Zr₄TaN₄ in I4/m, neutral vacancy on the tantalum sublattice, 36-atom cell, μi = μi(pure element); DFT (r2SCAN); formation energy 2.42 eV
Fe₂Hf₃Si₄ in C2/m, (010) facet, film thickness 5.8 Å; DFT (r2SCAN); density of states within about 0.2 eV of the Fermi level 0.463 states/eV per atom; spin polarisation near the Fermi level -8.46 %; largest spin moment on one atom 2.706 μB
AgAl3In2Se8 in P-4; DFT (PBEsol); mean electron effective mass 0.15 electron masses
Mg4Cd4S4Te3Se in I4/mmm; DFT (PBEsol); transverse speed of sound in a polycrystal 2.537 km/s; elastic Debye temperature 299.4 K
Ta5Mn4Fe in P4/mmm; hybrid DFT (HSE06); net magnetic moment 0.08 μB per atom
Sc₂Ag₃ in I4/mmm; PET-OMat-S (machine-learned potential); bulk modulus 80 GPa
ordered Sc₂Te₁.₅Se₁.₅ in C2; DFT (PBEsol); energy of mixing from Sc2Te3 and Sc2Se3 in the R-3c structure 31.33 meV/atom; hole mass (harmonic mean over directions) 0.202 m_e
L12 TiPt₃ in Pm3̄m, lithium substitutional on titanium, 1 of 8 replaced; hybrid DFT (HSE06) (remark: doubtful); substitution energy 0.93 eV